compound; functional; remark; result
H diffusion along the Σ3 (112)[1-10] symmetric tilt grain boundary in bcc Mo; r²SCAN; this method missed its lab check; "E_m of interstitial H along [1-10] 0.46 eV; E_m of interstitial H along [11-1] 0.51 eV"
H diffusion along the Σ3 (112)[1-10] symmetric tilt grain boundary in bcc Nb; r²SCAN; this method missed its lab check; "E_m of interstitial H along [1-10] 0.16 eV; E_m of interstitial H along [11-1] 0.18 eV"
H diffusion in bulk fcc Ir; PBEsol; the same calculation in r2SCAN missed its lab check; interstitial H migration barrier 0.43 eV